Crystal  Symmetry  System  Theory  Remark  Dipolar hyperfine constant T(¹⁸³W) (A∥ = A_iso + 2T) [MHz]
m-HfO₂  -  nearest-neighbor Zr_Hf–W_Hf pair, charge +1, spin 1/2, about C1 symmetry, nucleus: W with 7 O at 1.91 to 2.21 Å, part of the defect and with the most spin  r²SCAN on HSE06 geometries  transition-metal guests' couplings missed their lab check; the orbital term is left out, and may be large; the isotropic part lacks core polarization; in a test radical the isotropic part was over 25% off the all-electron value  33.9
HfZrO4  Pc  N on O's site next to W on Hf's site, polar orthorhombic phase, Hf and Zr in alternate (001) planes, charge -1, spin 1, on the O site with 2 Hf and 2 Zr at a mean 2.19 Å, about C1 symmetry, nucleus: W with 1 N at 2.05 Å and 6 O at 2.06 to 2.30 Å, part of the defect and with the most spin  r²SCAN on HSE06 geometries  transition-metal guests' couplings missed their lab check; the orbital term is left out, and may be large; the isotropic part lacks core polarization; in a test radical the isotropic part was over 25% off the all-electron value  7.48